DFT-LDA gives Cd2Zn3S3Se2 (R3m) (-0.8% biaxial strain in the (0001) plane) an orientationally averaged effective hole mass (harmonic average) of 0.294 m_e, an energy relative to the unstrained structure of 1.285 meV/atom and a half-trace of the in-plane stress tensor (compression negative) of -1.018 GPa.
r²SCAN gives Rb₄HgP₂ (R3̄m) an orientationally averaged effective hole mass (harmonic average) of 1.942 m_e.
GGA-PBE predicts that Y₂AlBN₄ (Pm) has an orientationally averaged effective hole mass (harmonic average) of 1.538 m_e.
GGA-PBE gives Li₂TaNbO₆ (R3) (+4.5% uniaxial strain parallel to [11̄00]) (remark: doubtful) an orientationally averaged effective hole mass (harmonic average) of 2.041 m_e.
GGA-PBE predicts that K₂MnPI (Ima2) (remark: not the ground state; doubtful) has an orientationally averaged effective hole mass (harmonic average) of 2.516 m_e.
PW91 predicts that ordered Ti₀.₄Zr₀.₆O₂ (R3̄m) (2 GPa) has an orientationally averaged effective hole mass (harmonic average) of 0.721 m_e.
GFN1-xTB (tight binding) predicts that Ge₅Si₉ (R3m) (+0.75% uniaxial strain parallel to [0001]) has an orientationally averaged effective hole mass (harmonic average) of 0.227 m_e, an energy relative to the unstrained structure of 0.510 meV/atom and a uniaxial normal stress (compression negative) of 0.958 GPa.
mBJ predicts that MgGeN₂ (P3m1) (remark: doubtful) has an orientationally averaged effective hole mass (harmonic average) of 1.035 m_e.
GGA-PBEsol gives Ba₂ZrTiO₆ (P4/mmm) (-2% biaxial strain parallel to (110)) (remark: doubtful) an orientationally averaged effective hole mass (harmonic average) of 1.277 m_e.
r²SCAN gives PbBiFeTiO₆ (Imm2) (-1.5% (100) biaxial strain, out-of-plane dimension fixed) an orientationally averaged effective hole mass (harmonic average) of 0.512 m_e, a highest spin magnetic moment among all atomic sites of 4.020 Bohr magnetons, an energy relative to the unstrained structure of 4.971 meV/atom and a half-trace of the in-plane stress tensor (compression negative) of -3.609 GPa.
r²SCAN+rVV10 predicts that W₃MoSSe₇ (P3m1) (+1% biaxial strain parallel to (0001)) has an orientationally averaged effective hole mass (harmonic average) of 0.885 m_e.
GGA-PBEsol predicts that Ba₃HfSn₂O₉ (Cmmm) (remark: doubtful) has an orientationally averaged effective hole mass (harmonic average) of 1.039 m_e.
GGA-PBEsol predicts that alpha-HGaO₂ (+1.5% uniaxial strain parallel to [010]) has an orientationally averaged effective hole mass (harmonic average) of 2.629 m_e, an energy relative to the unstrained structure of 1.354 meV/atom and a uniaxial normal stress (compression negative) of 3.836 GPa.
GGA-PBE gives Cs₄SnO₄ (C2/c) (remark: doubtful) an orientationally averaged effective hole mass (harmonic average) of 3.323 m_e.
LAK predicts that ordered AlP₀.₃₇₅As₀.₆₂₅ (P2) (in the unit cell of Ga₈P₃As₅) has an orientationally averaged effective hole mass (harmonic average) of 0.333 m_e.
GLLB-SC gives TiGeSiO₆ (P2) (remark: doubtful) an orientationally averaged effective hole mass (harmonic average) of 3.150 m_e.
GGA-PBE gives AsAlO3 (R3m) (at 3 GPa) an orientationally averaged effective hole mass (harmonic average) of 1.421 m_e.
GGA-PBEsol gives InAlO₃ (Cm) (in the unit cell of GaAlO₃) (remark: doubtful) an orientationally averaged effective hole mass (harmonic average) of 1.666 m_e.
GGA-PBE predicts that Hf₂S₃O (P2₁) (+1.2% biaxial strain parallel to (001)) has an orientationally averaged effective hole mass (harmonic average) of 0.563 m_e, an energy relative to the unstrained structure of 2.732 meV/atom and a half-trace of the in-plane stress tensor (compression negative) of 1.954 GPa.
r²SCAN gives Si₆GeC₅ (P31m) an orientationally averaged effective hole mass (harmonic average) of 0.523 m_e.
GGA-PBE gives ordered Sc₀.₇₅In₀.₂₅N (C2/m) an orientationally averaged effective hole mass (harmonic average) of 0.572 m_e.
GGA-PBE predicts that LaYAl₂O₆ (R32) (-1% biaxial strain parallel to (0001)) has an orientationally averaged effective hole mass (harmonic average) of 1.661 m_e, an energy relative to the unstrained structure of 3.251 meV/atom and a half-trace of the in-plane stress tensor (compression negative) of -4.583 GPa.
r²SCAN gives MoSSe (P6̄m2) an orientationally averaged effective hole mass (harmonic average) of 0.753 m_e.
DFT-LDA gives Cu₄In₃ScO₈ (P2/m) (in the unit cell of Cu₄In₃GaO₈) (remark: doubtful) an orientationally averaged effective hole mass (harmonic average) of 2.949 m_e.
GLLB-SC gives ordered Ge₀.₇₅Si₀.₂₅O₂ (C2) (+2% biaxial strain parallel to (001)) an orientationally averaged effective hole mass (harmonic average) of 3.365 m_e.
GGA-PBEsol gives CaCo₂Se₄ (Fd3̄m) an orientationally averaged effective hole mass (harmonic average) of 1.776 m_e, an isotropic shear modulus μ (Hill approximation) of 14.30 GPa, an aggregate Young's modulus Y (VRH) of 40.52 GPa, a c11 of 87.50 GPa and a c12 of 77.54 GPa.
DFT-LDA predicts that GeC₅ (P3m1) has an orientationally averaged effective hole mass (harmonic average) of 0.473 m_e.
GGA-PBEsol predicts that MnZnO₃ (R32) (remark: doubtful) has an orientationally averaged effective hole mass (harmonic average) of 3.852 m_e.
GGA-PBE gives Ge₃Hf₃N₈ (P6̄) an orientationally averaged effective hole mass (harmonic average) of 1.333 m_e.
GGA-PBEsol predicts that YAlGa₄N₆ (Cm) has an orientationally averaged effective hole mass (harmonic average) of 1.458 m_e.
GGA-PBEsol predicts that ordered Al₀.₅Ga₁.₅O₃ (R3) (+0.8% biaxial strain parallel to (101̄0)) (remark: doubtful) has an orientationally averaged effective hole mass (harmonic average) of 1.408 m_e.
mBJ gives HgZnSeTe (P3m1) an orientationally averaged effective hole mass (harmonic average) of 0.217 m_e.